First-principles data

Hg3Mg5S7Se (P3m1), +2% biaxial strain in the (0001) plane, other dimensions held; rSCAN; calculated smallest direct gap: 0.922 eV